P21/m TaS3(10-1) on P63mc CdS(11-20) was studied in r²SCAN+rVV10 with HSE06 band edges (remark: this method failed a lab check: a barrier's change between two metals on one substrate), where its n-type Schottky barrier height equals 0.62 eV and its p-type Schottky barrier height equals 1.57 eV.

a film of Fm-3m HfC(100) on P63/mmc WSe2(0001) was studied in r²SCAN+rVV10 with HSE06 band edges (remark: this method failed a lab check: a barrier's change between two metals on one substrate), where its n-type Schottky barrier height equals 0.45 eV and its p-type Schottky barrier height equals 0.96 eV.